Simulation summary

At the HSE level, BaIr (P63/mmc) (remark: doubtful) shows a density of states within about 0.4 eV of the Fermi level of 0.407 states/eV per atom.

At the r²SCAN level, Co substituting for Fe in FeNi6Ge (P4/mmm) (1 in 4) shows a density of states within about 0.4 eV of the Fermi level of 0.666 states/eV per atom, a spin polarisation near the Fermi level of -54.06 %, a net spin moment of the cell of 24.33 μB and a largest spin moment on one atom of 3.267 μB.

At the r2SCAN+D3(BJ) level, the neutral Sc_i defect in Sc2TiGa9 (P4/mmm) (24-site supercell) shows a density of states within about 0.4 eV of the Fermi level of 0.370 states/eV per atom.

At the r²SCAN level, the Br_Se defect in Y5NiSe4 (I4/m) (1 of 12 replaced) shows a density of states within about 0.4 eV of the Fermi level of 0.552 states/eV per atom.

At the HSE level, the Al_Zr defect in Zr2Si (dizirconium silicide) (I4/mcm) (1 of 16 replaced) shows a density of states within about 0.4 eV of the Fermi level of 0.439 states/eV per atom.

At the TM level, Ca2Pd4AgSb3 (P-4m2) shows a density of states within about 0.4 eV of the Fermi level of 0.451 states/eV per atom.

According to v2-sregTM, La6Pt4CuAuIn6 (P-62m) has a density of states within about 0.4 eV of the Fermi level of 0.596 states/eV per atom.

According to MVS, the Ca_Y defect (14-fold site) in Y5Ir3 (P63/mcm) (1 of 20 replaced) has a density of states within about 0.4 eV of the Fermi level of 0.657 states/eV per atom.

At the HSE level, VCrRh10 (Cm) shows a density of states within about 0.4 eV of the Fermi level of 0.809 states/eV per atom and an energy of mixing from CrRh5 and VRh5 in the P-62m structure of -5.211 meV/atom.

At the r²SCAN level, the Re_Cr defect in C11b Cr2Al (I4/mmm) (1 of 18 replaced) shows a density of states within about 0.4 eV of the Fermi level of 0.695 states/eV per atom.

At the mBEEF level, Ag6SnSb (P4/mmm) shows a density of states within about 0.4 eV of the Fermi level of 0.275 states/eV per atom.

According to OFR2, CaPt4Ga6 (P-6m2) has a density of states within about 0.4 eV of the Fermi level of 0.372 states/eV per atom.

According to optPBE-vdW, Ga substituting for Si (next to 3 Ge, 3 Mo, 2 Si and 2 Ta) in TaMo3Ge4Si4 (Pm) (1 in 8) has a density of states within about 0.4 eV of the Fermi level of 0.320 states/eV per atom.

According to GGA-PBEsol, a neutral Au-on-Ni antisite (next to 2 Au, 4 Ni and 6 Zn) in Ni6AuZn5 (P2/m) (24-atom cell) has a density of states within about 0.4 eV of the Fermi level of 0.402 states/eV per atom.

At the GGA-PBEsol level, Ti2Sn (P63/mmc) shows a density of states within about 0.4 eV of the Fermi level of 0.905 states/eV per atom.

According to r²SCAN, a neutral Pd vacancy (13-fold site) in Pd2Sn (P-62m) (27-atom cell) has a density of states within about 0.4 eV of the Fermi level of 0.294 states/eV per atom.

According to GGA-PBEsol, Ti3MnCr4 (Im-3m) has a density of states within about 0.4 eV of the Fermi level of 1.373 states/eV per atom and an energy of mixing from Ti3Cr5 and Ti3Mn5 in the Im-3m structure of 33.08 meV/atom.

At the mBEEF level, Nb2Mo4IrAl (Pm) shows a density of states within about 0.4 eV of the Fermi level of 0.958 states/eV per atom.

According to WC, Nb5CuO6 (P4/mmm) (far configuration) has a density of states within about 0.4 eV of the Fermi level of 0.327 states/eV per atom.

According to r2SCAN-L, Sc3TaPt12 (P4/mmm) has a density of states within about 0.4 eV of the Fermi level of 0.469 states/eV per atom.

At the HSE level, Ca2ZnGa7 (P-4m2) shows a density of states within about 0.4 eV of the Fermi level of 0.188 states/eV per atom.

At the GGA-PBEsol level, BaPt2P2 (I4/mmm) shows a density of states within about 0.4 eV of the Fermi level of 0.467 states/eV per atom.

According to r2SCAN+SOC, Ga3NAsSb (Cm) has a density of states within about 0.4 eV of the Fermi level of 0.093 states/eV per atom.

At the TM level, Ti5Sb3 (I4/mcm) shows a density of states within about 0.4 eV of the Fermi level of 0.980 states/eV per atom.